MgHgS2 (Cm) by r2SCAN -> hole eff. mass (directional harmonic avg.) 0.482 mₑ